Simulation summary

compound & space group & case & method & remark & result \\
\hline
Cd6Zn4S6Te3Se & P1 & - & HSEsol & - & calculated energy band gap 1.69 eV \\
Li₂NbSbO₆ & #148 & neutral oxygen vacancy, pure-element reservoirs, 40-atom supercell & DFT (PBE) & doubtful: the cells may differ in a second way, such as a distortion that only some of them made, so their differences needn't come from the stated change & E_form 2.61 eV \\